When Fe₅Pt in Cmmm is calculated with DFT (r2SCAN), the net magnetic moment is 2.4 μB/atom.

We ran DFT (r2SCAN) on MgCd₂RuO₆ in P2₁/c and found that its net magnetic moment is 0.2 μB/atom.

When Hf₄PdZn₃ in P4/mmm is calculated with DFT (r2SCAN), the net magnetic moment is 0.1 μB/atom.

We ran DFT (r2SCAN) on AgRuTeO₆ in P3̄1c and found that its net magnetic moment is 0.0 μB/atom.

We ran DFT (r2SCAN) on TiVRuSn in F4̄3m and found that its net magnetic moment is 0.7 μB/atom.

We ran DFT (r2SCAN) on Ba₂CaCu₄O₈ in Cmmm and found that its net magnetic moment is 0.0 μB/atom.

When BiMnSe₃ in P2₁/m is calculated with r²SCAN+rVV10, the net magnetic moment is 0.8 μB/atom.

We ran DFT (r2SCAN) on Ni₂RhCu in Pmmm and found that its net magnetic moment is 0.6 μB/atom.

We ran r²SCAN+U on Ba₃SrU₂O₉ in C2 and found that its net magnetic moment is 0.0 μB/atom.

When FeRhP₆ in C2/m is calculated with DFT (r2SCAN), the net magnetic moment is 0.0 μB/atom.

When Cs3CeNp3S8 in R-3m is calculated with r²SCAN+rVV10, the net magnetic moment is 0.8 μB/atom.

We ran r²SCAN+rVV10 on C₁₈H₂₀B₂F₆MnN₁₂Sb in P1̄ and found that its net magnetic moment is 0.0 μB/atom.

When La3AmO7 in Cmcm is calculated with DFT (r2SCAN), the net magnetic moment is 0.4 μB/atom.

When Rb₃Tl₃PuBr₈ in R3̄m is calculated with r²SCAN+U, the net magnetic moment is 0.4 μB/atom.

We ran r²SCAN+rVV10 on Gd₂O₂BrCl in P4mm and found that its net magnetic moment is 0.0 μB/atom.

We ran DFT (r2SCAN) on ScCo₄Sn₆ in I4̄2m and found that its net magnetic moment is 0.1 μB/atom.

When SrLaBi in I4/mmm is calculated with r²SCAN+rVV10, the net magnetic moment is 0.2 μB/atom.

When Cs₂SnVCl₆ in Fm3̄m is calculated with r²SCAN+U+rVV10, the net magnetic moment is 0.0 μB/atom.

When YV₂Ge₂ in I4/mmm is calculated with DFT (r2SCAN), the net magnetic moment is 0.0 μB/atom.

When KCaPu₂Br₈ in P2/m is calculated with r²SCAN+rVV10, the net magnetic moment is 0.9 μB/atom.

We ran r²SCAN+rVV10 on Pd₂Br₆Cl in C2/c and found that its net magnetic moment is 0.0 μB/atom.

We ran r²SCAN+U+rVV10 on Li₂MnSnBr₆ in R3 and found that its net magnetic moment is 0.0 μB/atom.

When NiMnSe₄ in P2/m is calculated with r²SCAN+rVV10, the net magnetic moment is 0.0 μB/atom.

When CeCr₂Si₂C in P4/mmm is calculated with DFT (r2SCAN), the net magnetic moment is 0.6 μB/atom.